Computed values

| Formula | Case | Functional | Remark | Total electron impact ionisation cross-section at 15 eV [Å²] | Total electron impact ionisation cross-section at 20 eV [Å²] | Total electron impact ionisation cross-section at 30 eV [Å²] | Total electron impact ionisation cross-section at 50 eV [Å²] | Total electron impact ionisation cross-section at 70 eV [Å²] | Total electron impact ionisation cross-section at 100 eV [Å²] |
|---|---|---|---|---|---|---|---|---|---|
| gaseous CF3CHFCHF2 | name: 1,1,1,2,3,3-hexafluoropropane | binary-encounter-Bethe (BEB) theory on Hartree-Fock orbitals with an ωB97M-V threshold | not checked against measurements; its ionization threshold is unsure | 0.0973 | 0.671 | 3.51 | 7.33 | 9.11 | 10.1 |
| gaseous MoO2F2 | name: difluorodioxomolybdenum | binary-encounter-Bethe (BEB) theory on Hartree-Fock orbitals with an ωB97M-V threshold | not checked against measurements; Hartree-Fock's electronic state may differ from DFT's | 0.129 | 0.938 | 3.28 | 5.83 | 6.94 | 7.49 |
| gaseous C2F5Cl | name: chloropentafluoroethane | binary-encounter-Bethe (BEB) theory on Hartree-Fock orbitals with an ωB97M-V threshold | not checked against measurements | 0.333 | 1.29 | 4.13 | 7.63 | 9.14 | 9.83 |
| gaseous ReO2F3 | name: trifluorodioxorhenium | binary-encounter-Bethe (BEB) theory on Hartree-Fock orbitals with an ωB97M-V threshold | not checked against measurements; Hartree-Fock's electronic state may differ from DFT's | 0.0598 | 0.703 | 3.24 | 6.21 | 7.54 | 8.25 |
| gaseous IF5 | name: iodine pentafluoride | binary-encounter-Bethe (BEB) theory on Hartree-Fock orbitals with an ωB97M-V threshold | not checked against measurements | 0.0877 | 0.505 | 2.78 | 5.65 | 7.00 | 7.71 |
| gaseous TiF(OH)3 | name: fluorotrihydroxotitanium | binary-encounter-Bethe (BEB) theory on Hartree-Fock orbitals with an ωB97M-V threshold | not checked against measurements; Hartree-Fock's electronic state may differ from DFT's | 0.252 | 1.66 | 4.48 | 7.31 | 8.45 | 8.91 |
| gaseous BF2(OH) | name: difluoro(hydroxy)borane | binary-encounter-Bethe (BEB) theory on Hartree-Fock orbitals with an ωB97M-V threshold | not checked against measurements | 0.0457 | 0.440 | 1.91 | 3.66 | 4.44 | 4.83 |
| gaseous ClF4 | name: chlorine tetrafluoride | binary-encounter-Bethe (BEB) theory on Hartree-Fock orbitals with an ωB97M-V threshold | not checked against measurements | 0.0471 | 0.436 | 2.26 | 4.61 | 5.73 | 6.33 |
| gaseous NbF4(NCO) | name: tetrafluoro(isocyanato)niobium | binary-encounter-Bethe (BEB) theory on Hartree-Fock orbitals with an ωB97M-V threshold | not checked against measurements; Hartree-Fock's electronic state may differ from DFT's | 0.219 | 1.04 | 4.25 | 7.86 | 9.51 | 10.3 |
| gaseous PO2H | name: hydridodioxophosphorus | binary-encounter-Bethe (BEB) theory on Hartree-Fock orbitals with an ωB97M-V threshold | not checked against measurements | 0.165 | 1.06 | 2.83 | 4.57 | 5.19 | 5.33 |
| gaseous GeO2 | name: germanium dioxide | binary-encounter-Bethe (BEB) theory on Hartree-Fock orbitals with an ωB97M-V threshold | not checked against measurements | 0.390 | 1.58 | 3.37 | 4.98 | 5.50 | 5.55 |
| gaseous SbF3 | name: antimony trifluoride | binary-encounter-Bethe (BEB) theory on Hartree-Fock orbitals with an ωB97M-V threshold | not checked against measurements | 0.198 | 0.858 | 2.77 | 4.79 | 5.62 | 5.96 |
| gaseous C4F10 | name: decafluorobutane | binary-encounter-Bethe (BEB) theory on Hartree-Fock orbitals with an ωB97M-V threshold | not checked against measurements; its ionization threshold is unsure | 0.0850 | 0.514 | 4.12 | 9.45 | 12.1 | 13.7 |
| gaseous N2O | name: nitrous oxide | binary-encounter-Bethe (BEB) theory on Hartree-Fock orbitals with an ωB97M-V threshold | not checked against measurements | 0.225 | 0.726 | 1.94 | 3.25 | 3.77 | 3.96 |
| gaseous C2N2 | name: cyanogen | binary-encounter-Bethe (BEB) theory on Hartree-Fock orbitals with an ωB97M-V threshold | not checked against measurements | 0.195 | 1.18 | 3.01 | 4.79 | 5.37 | 5.47 |
| gaseous HCOF | name: formyl fluoride | binary-encounter-Bethe (BEB) theory on Hartree-Fock orbitals with an ωB97M-V threshold | not checked against measurements | 0.121 | 0.571 | 1.80 | 3.21 | 3.80 | 4.06 |